Compound & Space group & Method & Result \\
\hline
Ti6PtGa5 & Immm & DFT (r2SCAN) & Ga 4p orbital occupancy per atom 2.5; Ga 4p-band center vs. E$_{F}$ (occupied states) -3.21 eV \\
rhombohedral Zr$_{2}$Ni$_{14}$Si$_{3}$ & R$\bar{3}$m, no. 166 & DFT (r2SCAN) & ρλ figure of merit along the worst transport axis 17.7 ×10⁻¹⁶ Ω m² \\
orthorhombic CaSn$_{4}$ & Cmcm, no. 63 & DFT (r2SCAN) & ρλ figure of merit along the worst transport axis 16.8 ×10⁻¹⁶ Ω m² \\
rhombohedral RbCuCl$_{2}$ & R$\bar{3}$m, no. 166 & r2SCAN+rVV10 & mean Bader effective charge Q$_{B}$ of Rb 0.87 e; mean Bader effective charge Q$_{B}$ of Cu 0.53 e; mean Bader effective charge Q$_{B}$ of Cl -0.70 e \\
tetragonal MgZr$_{2}$TiN & P4/mmm, no. 123 & DFT (r2SCAN) & plasma frequency 2.85 eV; rms Fermi velocity ⟨v_F²⟩^(1/2) 3.26 ×10⁵ m/s; bulk resistivity × electron mean free path 21.3 ×10⁻¹⁶ Ω m²; ω$_{p}$,min 2.85 eV; maximum plasma frequency 2.86 eV; resistivity scaling figure of merit ρλ for the best axis 17.5 ×10⁻¹⁶ Ω m² \\
monoclinic K$_{2}$PbPuSe$_{4}$ & P2/m, no. 10 & r2SCAN+rVV10 & Pu 5f orbital occupancy per atom 5.1; barycentre of the filled part of the Pu 5f band referenced to the valence band edge E$_{v}$ -1.48 eV; Se 4p orbital occupancy per atom 4.7; barycentre of the filled part of the Se 4p band referenced to the valence band edge E$_{v}$ -1.88 eV \\
FePd6Pt & P4/mmm & DFT (r2SCAN) & formation enthalpy -0.10 eV atom⁻¹ \\
tetragonal Ta$_{5}$Ge$_{3}$ & I4/mcm, no. 140 & DFT (r2SCAN) & optical reflectivity R at 450 nm 45 %; optical reflectivity R at 550 nm 50 %; optical reflectivity R at 633 nm 51 %; optical reflectivity R at 650 nm 52 % \\